According to r2SCAN on HSE06 geometries, the C–Pt complex (C_{i}–Pt_{Si}) in c-elemental silicon (charge +1, spin 1/2, about Cs symmetry, nucleus: Si with 4 Si at 2.34 to 2.37 Å, 3.43 Å from the atom with the most spin, mean of 2 alike) has a net spin on the atom (in its Voronoi cell) of 0.029 electrons.